formula & symmetry & system & functional & remark & result \\
\hline
NiRhMo2 & #59 & (001)-plane biaxial strain: +0.75% & MACE-MPA-0 (machine-learned potential) & - & total energy per atom referenced to zero strain 2.336 meV/atom; ⟨σ_∥⟩ (tension positive) 3.496 GPa \\
Al5Ag6Ti & #65 & +1.5% (001) biaxial strain, out-of-plane dimension fixed & SevenNet-0 (machine-learned potential) & - & total energy per atom referenced to zero strain 4.647 meV/atom; ⟨σ_∥⟩ (tension positive) 2.828 GPa \\
delta-TiH2 & Fm-3m & +2% uniaxial strain along [110], other dimensions held & PET-MAD-S 1.6 (machine-learned potential) & - & total energy per atom referenced to zero strain 1.459 meV/atom; uniaxial stress (+ tensile, − compressive) 3.264 GPa \\
MoCo4Al5 & P4/mmm & +2.4% biaxial strain in the (001) plane & PBEsol & doubtful & total energy per atom referenced to zero strain 12.27 meV/atom \\
SrO2 & I4/mmm & -1% uniaxial strain along [100] & r²SCAN+SOC & - & total energy per atom referenced to zero strain 0.671 meV/atom; uniaxial stress (+ tensile, − compressive) -1.515 GPa \\
ordered Ba0.5Sr0.5ZrO3 & #44 & ε_[100] = +1%, uniaxial & PET-MAD-S 1.6 (machine-learned potential) & - & total energy per atom referenced to zero strain 0.999 meV/atom; uniaxial stress (+ tensile, − compressive) 2.225 GPa \\
HfMgN2 & #156 & (11-20)-plane biaxial strain: -1% & PET-MAD-S 1.6 (machine-learned potential) & - & total energy per atom referenced to zero strain 3.035 meV/atom; ⟨σ_∥⟩ (tension positive) -3.967 GPa \\
Al2Ru & #70 & (001)-plane biaxial strain: -1% & optB86b-vdW & - & total energy per atom referenced to zero strain 3.260 meV/atom; ⟨σ_∥⟩ (tension positive) -3.774 GPa \\
K2NaTa3O9 & P-3m1 & -0.8% biaxial strain in the (0001) plane & r²SCAN & - & total energy per atom referenced to zero strain 2.031 meV/atom; ⟨σ_∥⟩ (tension positive) -2.998 GPa \\
NaS & Cmce & +2.25% shear strain between [100] and [010] & PET-OMAD-S (machine-learned potential) & doubtful: it relaxed to a cell whose proportions differ from the given one's by over 8% & total energy per atom referenced to zero strain 0.535 meV/atom; shearing stress 0.350 GPa \\
stannite-type copper zinc germanium selenide & - & (110)-plane biaxial strain: +2.25% & PBEsol & - & total energy per atom referenced to zero strain 7.924 meV/atom; ⟨σ_∥⟩ (tension positive) 2.628 GPa \\
Sn3Ge4Si3 & Imm2 & -0.75% biaxial strain in the (001) plane & r²SCAN & - & total energy per atom referenced to zero strain 1.184 meV/atom; ⟨σ_∥⟩ (tension positive) -0.919 GPa \\
rhodium & #225 & ε_[111] = +2.4%, uniaxial & GFN1-xTB (tight binding) & - & total energy per atom referenced to zero strain 6.473 meV/atom; uniaxial stress (+ tensile, − compressive) 5.333 GPa \\
Si2C3 & #74 & (010)-plane biaxial strain: +1.6% & r²SCAN+D3(BJ) & - & total energy per atom referenced to zero strain 10.75 meV/atom; ⟨σ_∥⟩ (tension positive) 9.634 GPa \\
Sn2Rh3Ba & #191 & (11-20)-plane biaxial strain: -1% & SevenNet-0 (machine-learned potential) & - & total energy per atom referenced to zero strain 2.136 meV/atom; ⟨σ_∥⟩ (tension positive) -1.591 GPa \\
InTlCl6 & #5 & -3.6% (001) biaxial strain, out-of-plane dimension fixed & rev-vdW-DF2 & - & total energy per atom referenced to zero strain 13.93 meV/atom; ⟨σ_∥⟩ (tension positive) -2.162 GPa \\
CoIrRu4 & #156 & [11-20] axis strained by -2.4%, remaining dimensions unchanged & PET-OMat-S (machine-learned potential) & - & total energy per atom referenced to zero strain 12.69 meV/atom; uniaxial stress (+ tensile, − compressive) -13.25 GPa \\
carbon disulfide & #136 & (001)-plane biaxial strain: +0.75% & r²SCAN+D3(BJ) & - & total energy per atom referenced to zero strain 0.040 meV/atom; ⟨σ_∥⟩ (tension positive) 0.038 GPa \\
ilmenite-type zinc metatitanate & - & [0001] axis strained by +1%, remaining dimensions unchanged & rigid-ion Morse (force field) & - & total energy per atom referenced to zero strain 0.879 meV/atom; uniaxial stress (+ tensile, − compressive) 2.661 GPa \\
GeBi2Sb2Te7 & #164 & ε_[11-20] = -2.25%, uniaxial & LDA & - & total energy per atom referenced to zero strain 3.111 meV/atom; uniaxial stress (+ tensile, − compressive) -1.441 GPa \\
face-centered cubic gold & - & ε_[110] = -2.4%, uniaxial & MS1 & doubtful: the k-mesh, or the interpolation on it, may be too coarse & total energy per atom referenced to zero strain 1.188 meV/atom; uniaxial stress (+ tensile, − compressive) -3.136 GPa \\
ordered Hg0.4Cd0.6Te & #160 & (11-20)-plane biaxial strain: -1% & PET-OMAD-S (machine-learned potential) & - & total energy per atom referenced to zero strain 1.230 meV/atom; ⟨σ_∥⟩ (tension positive) -0.590 GPa \\
ordered InP0.4As0.6 & #119 & (110)-plane biaxial strain: -0.8% & SOGGA11 & - & total energy per atom referenced to zero strain 0.711 meV/atom; ⟨σ_∥⟩ (tension positive) -0.485 GPa \\
MnCu4Hg5 & P4/mmm & -2.4% biaxial strain in the (001) plane & MACE-MPA-0 (machine-learned potential) & - & total energy per atom referenced to zero strain 0.282 meV/atom; ⟨σ_∥⟩ (tension positive) -0.128 GPa \\